Calculated properties

Si(100)-(2×1), with one Cl on each dimer atom, surface Cl atom (bonded to In of the adsorbate; 2.6 Å above the adsorbate-free surface's top heavy atom) beside reacted InMe3 (split into C2H6ClIn (with Cl from the slab, with no bond to the surface) and CH3 (on Si)), coverage 0.85 per nm²; r2SCAN ΔSCF on r2SCAN+rVV10 geometries (remark: its lab check passed, but had no case like this; other products may be lower); Cl 2p3/2 BE (vs. E$_{vac}$ of the adsorbate-free surface, one-point calibration to experiment): 203.23 eV
amorphous InGaZnO4, O atom (bonded to 2 In and 1 Ga; 2.86 Å from the defect) at an O vacancy holding two H (charge +2; as one H on metal and a hydroxyl; the missing O was bonded to 3 In and 1 Zn; nearest metals Zn at 1.7 Å, In at 2.2 Å, In at 2.3 Å, In at 2.5 Å and Zn at 3.0 Å); DFT (r2SCAN) (remark: not checked against measurements; a learned potential made the glass; without the cell's charged background, about 0.2 eV higher per unit of positive charge; with the core hole its sign may differ); initial-state ΔBE(O 1s) vs. the O mean in the defect-free film: -0.70 eV; initial-state contribution to the O 1s binding energy shift, referenced to the same atom with no defect present: 0.09 eV
gaseous MoI; PBE0-D3(BJ); dipole moment of the molecule, μ: 4.84 D; highest occupied molecular orbital eigenvalue, ε$_{HOMO}$: -6.05 eV; computed H-L gap: 3.24 eV; E$_{ZPVE}$: 1.3 kJ/mol; standard absolute molar entropy, 298 K: 278 J/(mol K); harmonic ν̃ of the most intense IR band: 214 1/cm
zinc-blende GaP (F-43m), interstitial H, charge +1, no free-carrier scattering; PBEsol (partly with r2SCAN force constants) + T-matrix and Boltzmann transport (remark: the same calculation in r2SCAN missed its lab check on dopants that give free carriers; the defect's scattering is probably a little low; rough, as an atom is too loosely held to be harmonic); defect density threshold for 10% suppression of κ$_{ph}$ at T = 300 K: 9.9e+17 cm⁻³; defect density threshold for 50% suppression of κ$_{ph}$ at T = 300 K: 2.4e+19 cm⁻³
MoF$_2$ + O⁻ channel of DEA to gaseous MoOF$_2$; CCSD(T)//ωB97X-D3(BJ) (remark: not checked against measurements; some of this molecule's thresholds have a large triples correction); thermochemical threshold at 0 K: 5.48 eV
amorphous In-Zn oxide (In:Zn = 1:1), hydroxyl's O at interstitial H (charge +1); r2SCAN with a full core hole (remark: such values missed their lab check; a learned potential made the glass; some sites aren't minima in HSE06; most sites include a lasting rearrangement of the glass); O K-edge XAS onset energy averaged over 15 sites (at a cross section of 0.25 Mb, broadened by 1 eV, aligned to the experimental ZnO peak): 533.19 eV; O K-edge XAS leading-edge position at a cross section of 0.25 Mb, minimum over 15 absorbing sites, with 1 eV broadening and energies calibrated to the measured ZnO peak: 532.30 eV; maximum O K-edge absorption onset over 15 sites (cross-section threshold 0.25 Mb, 1 eV broadening, calibrated to the measured ZnO peak): 533.90 eV; standard deviation (1σ) of the O K-edge absorption onset over 15 sites: 0.46 eV; ⟨E$_{onset}$⟩ of O K-edge XAS over the 5 sites bound to 2 In and 1 Zn (σ = 0.25 Mb, 1 eV smearing, energy scale set by the measured ZnO peak): 533.05 eV; mean O K-edge absorption onset over the 4 sites bonded to 3 In (cross-section threshold 0.25 Mb, 1 eV broadening, calibrated to the measured ZnO peak): 532.92 eV
amorphous In-Ga oxide (In:Ga = 3:1), H atom (of a hydroxyl; nearest O at 0.979 and 1.91 Å; its O has In at 2.17 Å (which has 6 O), Ga at 2.17 Å (6 O), In at 2.34 Å (5 O)) at an O vacancy holding two H (charge +2; as one H on metal and a hydroxyl; the missing O was bonded to 3 In; nearest metals In at 1.8 Å, In at 2.2 Å, In at 2.3 Å, In at 3.7 Å and In at 3.7 Å); HSE06 on r2SCAN geometries (remark: such values missed their lab check, which had only other elements; a learned potential made the glass); C_Q(²H): 0.259 MHz; EFG asymmetry parameter η: 0.03
the aqueous cleavage of the Ti-O bond of TiF3-OTi(OH)3 (a cluster model of TiO2) by HF2⁻, 3 further explicit waters, etchant at 1 mol/L, a path on which the metal first binds the new group; B3LYP-D4/C-PCM (remark: this method missed its lab check; the metal has fewer neighbors than in many solids, so may react far more easily than its film; the metal may hold too few waters; ωB97M-V's barriers on metals are below measured ones; forms with a further bridge, which can be much lower, were left out); rise in G at 25 °C evaluated between the same two points as the ωB97M-V barrier: 35.2 kJ/mol